DFT results

| compound | symmetry | case | functional | result |
|---|---|---|---|---|
| inverse spinel SnCd2O4 | Imma, orthorhombic | - | DFT-PBE | unit cell dimension a 6.529 Å; lattice constant b 6.571 Å; c lattice constant 9.573 Å; ρ 6.591 g/cm³; mean nearest-neighbor separation 2.146 Å; shortest Sn–X distance (X any atom) 2.064 Å |
| Ti2SrBaO6 | Amm2, orthorhombic | +4.5% biaxial strain in the (001) plane | DFT-PBE | unit cell dimension a 8.274 Å; lattice constant b 5.948 Å; c lattice constant 5.618 Å; ρ 5.005 g/cm³; mean nearest-neighbor separation 2.064 Å; minimum distance from Ba to its nearest neighbors 2.730 Å |
| NbTaO5 | Pmm2, orthorhombic | -1% biaxial strain in the (001) plane | DFT-PBE | unit cell dimension a 3.811 Å; lattice constant b 7.318 Å; c lattice constant 6.291 Å; ρ 6.698 g/cm³; mean nearest-neighbor separation 1.923 Å; minimum distance from O to its nearest neighbors 1.883 Å |
| SnWS4 | P-6m2, hexagonal | - | r²SCAN+D3(BJ) | unit cell dimension a 3.366 Å; c lattice constant 12.28 Å; ρ 5.936 g/cm³; mean nearest-neighbor separation 2.494 Å |
| PbHfCO | P3m1 | at 3 GPa | rev-vdW-DF2 | unit cell dimension a 3.590 Å; c lattice constant 6.425 Å; ρ 9.582 g/cm³; mean nearest-neighbor separation 2.149 Å; minimum distance from O to its nearest neighbors 1.982 Å; distance from O to its farthest first-shell neighbor 1.982 Å |
| Sn3CuO4 | P4mm, tetragonal | - | rev-vdW-DF2 | unit cell dimension a 3.845 Å; c lattice constant 9.064 Å; ρ 5.995 g/cm³; mean nearest-neighbor separation 2.136 Å; minimum distance from Cu to its nearest neighbors 1.955 Å; distance from Cu to its farthest first-shell neighbor 1.955 Å |
| Fe2Mn2N | Cmmm, orthorhombic | -0.75% uniaxial strain along [001] | DFT-PBEsol | unit cell dimension a 5.677 Å; lattice constant b 6.471 Å; c lattice constant 2.733 Å; ρ 7.794 g/cm³; mean nearest-neighbor separation 1.872 Å; minimum distance from Mn to its nearest neighbors 1.937 Å |
| Ir4TiZr | F-43m, cubic | at 20 GPa | DFT-PBEsol | unit cell dimension a 7.127 Å; ρ 16.66 g/cm³; mean nearest-neighbor separation 2.661 Å; minimum distance from Ir to its nearest neighbors 2.515 Å; distance from Ir to its farthest first-shell neighbor 2.525 Å; (V − V0)/V0 -6.126 % |